Calculated properties

- dissociative electron capture by gaseous PtCl(CO) to form the PtCl⁻ anion and neutral CO: ωB97M-V//ωB97X-D3(BJ) (remark: not checked against measurements) thermochemical threshold energy at 0 K 0.41 eV
- gas-phase dissociative electron attachment e⁻ + AlF3(PMe3) → AlF2(PMe3) + F⁻: PBE0-D3(BJ)//ωB97X-D3(BJ) (remark: not checked against measurements) thermochemical threshold energy at 0 K 3.60 eV
- gas-phase dissociative ionization e⁻ + Hmmp → mmp + H⁺ + 2 e⁻, parent molecule: 1-methoxy-2-methyl-2-propanol, mmp: 1-methoxy-2-methyl-2-propoxyl radical: CCSD(T)//ωB97X-D3(BJ) thermochemical threshold energy at 0 K 18.17 eV
- the gas-phase dissociative ionization e⁻ + SiH3OO → SiH3O + O⁺ + 2 e⁻, parent molecule: silylperoxyl radical: PBE0-D3(BJ)//ωB97X-D3(BJ) (remark: not checked against measurements) thermochemical threshold energy at 0 K 16.49 eV
- dissociative attachment of a free electron to ZrClBr (gas phase, products ZrBr⁻ and Cl): r2SCAN-D4//ωB97X-D3(BJ) (remark: not checked against measurements) thermochemical threshold energy at 0 K 4.34 eV
- the gas-phase dissociative ionization e⁻ + SH(OiPr) → S(OiPr) + H⁺ + 2 e⁻: r2SCAN-D4//ωB97X-D3(BJ) (remark: not checked against measurements) thermochemical threshold energy at 0 K 16.71 eV
- BH$_2$⁺ + AsH$_3$ + 2e⁻ channel in electron ionization of gas-phase BH$_2$(AsH$_3$): r2SCAN-D4//ωB97X-D3(BJ) (remark: not checked against measurements; the neutral has a lower form) thermochemical threshold energy at 0 K 9.76 eV
- the gas-phase dissociative electron attachment e⁻ + SnH2(PH3) → SnH(PH3) + H⁻: ωB97M-V//ωB97X-D3(BJ) (remark: not checked against measurements) thermochemical threshold energy at 0 K 1.93 eV
- dissociative attachment of a free electron to PtF$_2$ (gas phase, products PtF⁻ and F): CCSD(T)//ωB97X-D3(BJ) (remark: not checked against measurements) thermochemical threshold energy at 0 K 2.09 eV
- gas-phase electron-impact dissociative ionization SiHFBrI + e⁻ → I⁺ + SiHFBr + 2e⁻: ωB97M-V//ωB97X-D3(BJ) (remark: not checked against measurements) thermochemical threshold energy at 0 K 13.51 eV
- gas-phase dissociative ionization e⁻ + SiF2(NHMe) → SiF2⁺ + NHMe + 2 e⁻: ωB97M-V//ωB97X-D3(BJ) (remark: not checked against measurements) thermochemical threshold energy at 0 K 12.88 eV
- gas-phase electron-impact dissociative ionization Ni(C$_2$H$_4$)(CO) + e⁻ → CO⁺ + Ni(C$_2$H$_4$) + 2e⁻: B2GP-PLYP-D3(BJ)//ωB97X-D3(BJ) (remark: not checked against measurements) thermochemical threshold energy at 0 K 16.65 eV
- the gas-phase dissociative electron attachment e⁻ + Ir(O2CH) → Ir + O2CH⁻: ωB97M-V//ωB97X-D3(BJ) (remark: not checked against measurements; a ground state's spin is unsure) thermochemical threshold energy at 0 K -0.18 eV
- dissociative electron ionisation of an isolated SnCl$_2$(OH)$_2$ molecule into SnCl(OH)$_2$⁺, atomic chlorine and 2 outgoing electrons: CCSD(T)//ωB97X-D3(BJ) (remark: not checked against measurements) thermochemical threshold energy at 0 K 11.96 eV
- ion-pair production of [CN]⁺ and [CN]⁻ from C$_2$N$_2$ by electron impact in the gas phase, parent molecule: cyanogen: CCSD(T)//ωB97X-D3(BJ) (remark: not checked against measurements) thermochemical threshold energy at 0 K 15.98 eV
- fragmentation of gaseous Mo(NH$_2$)$_4$ into Mo(NH$_2$)$_3$ and NH$_2$⁻ upon electron capture: CCSD(T)//ωB97X-D3(BJ) (remark: not checked against measurements) thermochemical threshold energy at 0 K 2.28 eV
- gas-phase dissociative electron attachment e⁻ + Sn(SiMe3)Cl3 → Sn(SiMe3)Cl2 + Cl⁻: PBE0-D3(BJ)//ωB97X-D3(BJ) (remark: not checked against measurements) thermochemical threshold energy at 0 K 0.15 eV
- dissociative electron ionisation of an isolated SiF$_2$BrI molecule into SiF$_2$I⁺, atomic bromine and 2 outgoing electrons: CCSD(T)//ωB97X-D3(BJ) (remark: not checked against measurements) thermochemical threshold energy at 0 K 12.08 eV
- gas-phase dissociative electron attachment e⁻ + HMe-amd → CH3NHCNCH3⁻ + CH3, parent molecule: N,N'-dimethylacetamidine: ωB97M-V//ωB97X-D3(BJ) (remark: not checked against measurements) thermochemical threshold energy at 0 K 2.94 eV
- gas-phase ion-pair formation e⁻ + Al(iBu)Cl2 → AlCl2⁻ + iBu⁺ (rearranged) + e⁻: PBE0-D3(BJ)//ωB97X-D3(BJ) (remark: not checked against measurements) thermochemical threshold energy at 0 K 7.48 eV
- gas-phase dissociative ionization e⁻ + IrMeCl → IrCl + CH3⁺ + 2 e⁻: CCSD(T)//ωB97X-D3(BJ) (remark: not checked against measurements; a ground state's spin is unsure) thermochemical threshold energy at 0 K 12.49 eV
- dissociative electron capture by gaseous TaF$_5$(C$_2$H$_4$) to form the TaF$_5$⁻ anion and neutral C$_2$H$_4$: r2SCAN-D4//ωB97X-D3(BJ) (remark: not checked against measurements) thermochemical threshold energy at 0 K -0.60 eV
- dissociative attachment process e + PdOF → O⁻ + PdF in the gas phase: B2GP-PLYP-D3(BJ)//ωB97X-D3(BJ) (remark: not checked against measurements) thermochemical threshold energy at 0 K 1.35 eV
- gas-phase dissociative electron attachment e⁻ + InHMeCl → InMeCl⁻ + H: ωB97M-V//ωB97X-D3(BJ) (remark: not checked against measurements) thermochemical threshold energy at 0 K 0.82 eV
- gas-phase dissociative ionization e⁻ + Si(NMe2)(OMe)3 → Si(NMe2)(OMe)2⁺ + OCH3 + 2 e⁻: ωB97M-V//ωB97X-D3(BJ) (remark: not checked against measurements) thermochemical threshold energy at 0 K 10.80 eV
- gas-phase dissociative ionization e⁻ + Co(EtCp)H → CoH⁺ + EtCp + 2 e⁻: PBE0-D3(BJ)//ωB97X-D3(BJ) (remark: not checked against measurements) thermochemical threshold energy at 0 K 11.15 eV
- gas-phase electron-impact dissociative ionization ZrF$_4$(OH$_2$) + e⁻ → F⁺ + ZrF$_3$(OH$_2$) + 2e⁻: PBE0-D3(BJ)//ωB97X-D3(BJ) (remark: not checked against measurements) thermochemical threshold energy at 0 K 24.01 eV
- the gas-phase dissociative electron attachment e⁻ + Al(EtCp)Me2 → Al(EtCp)Me⁻ (rearranged) + CH3: r2SCAN-D4//ωB97X-D3(BJ) (remark: not checked against measurements) thermochemical threshold energy at 0 K 2.18 eV
- the gas-phase dissociative ionization e⁻ + W(O)Me2 → W(O)Me + CH3⁺ + 2 e⁻: PBE0-D3(BJ)//ωB97X-D3(BJ) (remark: not checked against measurements; a ground state's spin is unsure) thermochemical threshold energy at 0 K 13.24 eV
- gas-phase dissociative electron attachment e⁻ + SiF3(NMe2) → SiF3⁻ + NMe2: PBE0-D3(BJ)//ωB97X-D3(BJ) (remark: not checked against measurements) thermochemical threshold energy at 0 K 2.02 eV
- dissociative attachment of a free electron to MoBr$_5$ (gas phase, products MoBr$_4$⁻ and Br): PBE0-D3(BJ)//ωB97X-D3(BJ) (remark: not checked against measurements) thermochemical threshold energy at 0 K -1.54 eV
- dissociative attachment process e + HfCl(OH)$_3$ → Cl⁻ + Hf(OH)$_3$ in the gas phase: CCSD(T)//ωB97X-D3(BJ) (remark: not checked against measurements) thermochemical threshold energy at 0 K 1.82 eV